Calculated properties

Nb3MoRu (001) [Cmcm], film thickness 9.0 Å
functional: PBEsol
average DOS within approximately ±0.2 eV of the Fermi level: 0.792 states/eV per atom

TiTaNbMo6 (110) [Fmm2], film thickness 8.6 Å
functional: optB88-vdW
average DOS within approximately ±0.2 eV of the Fermi level: 0.912 states/eV per atom

Pt4AuSn (001) [P21/m], film thickness 20.8 Å
functional: r²SCAN
average DOS within approximately ±0.2 eV of the Fermi level: 0.667 states/eV per atom

LaAuZn2 (001) [Cmcm], film thickness 10.1 Å
functional: BEEF-vdW
average DOS within approximately ±0.2 eV of the Fermi level: 0.795 states/eV per atom